perovskite SrZrO3 with 1 La for Sr and 1 K for Sr in 8 formula units (lowest arrangement found, stress-free, space group Pm, pseudocubic axes a ≤ b ≤ c) was studied in PBEsol (remark: not checked against measurements; the cell is polar, so this may be a frozen ferroelectric's response; includes local shifts around the defects), where its P_ion (formal charges) equals 5.1 μC/cm2.